Simulation summary

1. diamond-cubic Ge [Fd-3m], Ba on Ge's site: r2SCAN with HSE06 band edges (remark: an unsure finite-size correction; not converged with the cell's size; spin-orbit coupling matters here, and is left out; a charge may not be stable; this method missed its lab check) transition level above valence band (0/-1) 0.36 eV, transition level below conduction band (0/-1) 0.40 eV
2. Pca2₁ ZrO2 with 3.12% Ca on cation sites, compensated by vacancies on 1.56% of O sites, unstressed, one Zr31CaO63 SQS, +P to −P along the lowest unconstrained path located, 32 f.u. switched: r²SCAN (remark: not checked against measurements) switching barrier 26.7 meV per formula unit
3. clean (0001) surface of ruthenium, reaction Ru(tmm)(CO)3 → Ru(tmm)(CO)2* + CO* (Ru(tmm)(CO)3 = tricarbonyl(trimethylenemethane)ruthenium) at a full inhibitor layer of butanal (bound by butanal → C4H7O* + ½ H2; 3.8 per nm²), 10 Pa gas pressure, 1.57 nm² cell: transition-state theory on r2SCAN+rVV10 (remark: not checked against measurements; from a constrained structure, not a true saddle; the inhibitors move aside, over an unknown barrier; the top may be a constrained point on the way into the layer; with estimated vibrations) log10 of the prefactor of the reaction from the adsorbed state in s⁻¹ (250 °C) 12.5, log10 of the rate constant of the reaction from the adsorbed state in s⁻¹ (250 °C) -7.0
4. 4H-silicon carbide, N on the C site complexed with O in an interstitial position, 4H polytype, charge 0, spin 1/2, on the quasi-cubic site of C, about Cs symmetry, nucleus: N with 4 Si at 1.81 to 1.95 Å, part of the defect, 1.95 Å from the atom with the most spin: HSE06 (remark: this charge is never the stable one) isotropic ¹⁴N hyperfine coupling a 53.0 MHz, axial ¹⁴N hyperfine coupling b (A∥ = a + 2b) 1.63 MHz, quadrupole coupling eQVzz/h of ¹⁴N -1.61 MHz, field-gradient asymmetry η 0.49, net spin on the atom (in its Voronoi cell) 0.060 electrons, net s spin on the atom (in its PAW sphere) 0.016 electrons
5. the reaction TiCpCl3* → TiCpCl2* + Cl* on Si-terminated C54-TiSi2(111): rev-vdW-DF2 Ti-Cl distance in the transition state (breaking bond) 3.39 Å, magnitude of the transition state's imaginary frequency (rigid slab) 80 cm-1, net Bader charge on the adsorbate in the transition state -0.73 e, zero-point correction to the forward barrier -0.02 eV
6. gas-phase cleavage of the parent ion AlCl(AsH3)⁺ into the fragment ion Al(AsH3)⁺ and atomic Cl: ωB97M-V//ωB97X-D3(BJ) (remark: not checked against measurements) dissociation energy at 0 K 2.56 eV
7. the intermediate in the aqueous cleavage of the Si-Si bond of SiHF-Si on an edge of a ten-atom cage cut from silicon and capped with H, as on a (100) face (a cluster model of silicon) by HF2⁻, 3 further explicit waters, etchant at 1 mol/L, associative path; at this point: adduct: ωB97M-V/SMD//B3LYP-D4 Si-Si Wiberg bond order (bond to the leaving group) 0.94, intrinsic atomic orbital charge on the central Si 0.84 e, intrinsic atomic orbital charge on the leaving Si 0.00 e
8. inward migration of atomic hydrogen at the (111) surface of aluminum, 2.0 H atoms per nm², from the lowest-energy adsorption site to the lowest-energy subsurface site at depth ≤ 2.15 Å: RPBE on rescaled rev-vdW-DF2 geometries overall barrier (without zero-point energy) 0.58 eV
9. InGaZnO4 in the amorphous phase, O atom (bonded to 2 Ga and 2 Zn; to 2 Ga and 1 Zn without the defect; 3.80 Å from the defect) at interstitial H (charge +1; as a hydroxyl; nearest metals Zn at 2.3 Å, Zn at 2.6 Å, Zn at 2.6 Å, Zn at 2.7 Å and Ga at 2.8 Å): r²SCAN (remark: such values missed their lab check; a learned potential made the glass) quadrupole coupling C_Q of ¹⁷O 1.59 MHz, field-gradient asymmetry η 0.49
10. the aqueous cleavage of the Zr-O bond of ZrF3-OZr(OH)3 (a cluster model of ZrO2) by HCl, 3 further explicit waters, etchant at 1 mol/L, its parts already together, a path on which the metal first binds the new group: r2SCAN-D4/SMD//B3LYP-D4 (remark: this method missed its lab check; includes the metal's uptake of water; the metal may hold too few waters; forms with a further bridge, which can be much lower, were left out) Gibbs energy of the reactant complex relative to the separated reactants (25 °C) -91.7 kJ/mol, Gibbs energy of the first transition state relative to the separated reactants (Zr-Cl forms, 25 °C) -71.4 kJ/mol, Gibbs energy of the intermediate relative to the separated reactants (with the bond whole and a new group other than water on the metal, 25 °C) -120.3 kJ/mol, Gibbs energy of the second transition state relative to the separated reactants (Zr-O breaks, 25 °C) -66.7 kJ/mol, Gibbs energy of the product complex relative to the separated reactants (25 °C) -82.8 kJ/mol
11. amorphous HfO2 with 6.7 OH per 100 Å² of surface, MoO2Cl2 adsorbed on a full inhibitor layer of aniline (bound by aniline + OH* → C6H6N* + H2O; 4.2 per nm²), less one molecule per cell,, surface cell area 1.19 nm²: transition-state theory on rev-vdW-DF2//r2SCAN+rVV10 (remark: not checked against measurements; one patch of a glass that a learned potential made; the adsorbed precursor has a lower state, perhaps behind a barrier; with estimated vibrations) Arrhenius activation energy of molecular desorption (400 °C) 0.86 eV, log10 of the rate constant of molecular desorption in s⁻¹ (250 °C) 10.0, log10 of the rate constant of molecular desorption in s⁻¹ (400 °C) 11.9, log10 of the rate constant of molecular desorption in s⁻¹ (550 °C) 13.0
12. interstitial H near the interface of Si3N4 on the polar faces of GaN, 5.4 Å into the GaN from interface 2, the N face, (000-1), of GaN against Si3N4, bonded to 1 Ga + 1 N at charge +1, bonded to 3 Ga at charge -1: HSE06 (remark: one site in one model) net spin moment (charge state -1) 0.00 μB, length of the H atom's shortest bond, to Ga (charge state -1) 1.76 Å, intrinsic atomic orbital (IAO) charge of the H atom (charge state -1) -0.24 e
13. rock salt Al0.75Sc0.25N with Lu on 4.17% of the cation sites, stress-free, one quasi-random Al34Sc12Lu2N48 cell: r²SCAN (remark: the same calculation in r2SCAN+rVV10 missed its lab check) energy relative to the wurtzite phase 216.8 meV per formula unit
14. bixbyite indium oxide, Ga on the In site, indium site of S6 point symmetry, defect with charge +2 e: HSE06 (remark: rough, as an atom is too loosely held to be harmonic) stretching force constant between Ga and O (the 2 nearest O) 10.0 eV/Å², stretching force constant between Ga and O (the 3rd nearest O) 11.8 eV/Å², stretching force constant between Ga and O (the 4th nearest O) 0.2 eV/Å², stretching force constant between Ga and O (the 5th nearest O) -0.6 eV/Å², stretching force constant between Ga and O (the 6th nearest O) 0.7 eV/Å²
15. O-vacancy center plus extra H in the near-interface region of the Al2O3/Si(001) structure, 0.2 Å into the amorphous Al2O3 from interface 1, the upper (001) face of Si against Al2O3: r²SCAN (remark: one site in one model; its depth differs with its charge; the same calculation in HSE06 missed its lab check) transition level above valence band of Si (+1/-1) 0.60 eV
16. La-doped wurtzite Ga0.75Sc0.25N with La on 12.5% of cation sites, cell relaxed to zero stress, single Ga30Sc12La6N48 SQS, all units switched together via the layered hexagonal phase: r2SCAN+rVV10 (remark: this method missed its lab check; real films switch at far lower fields) intrinsic coercive field from the path's steepest slope (forward) 21.2 MV/cm, intrinsic coercive field from the path's steepest slope (backward) 22.4 MV/cm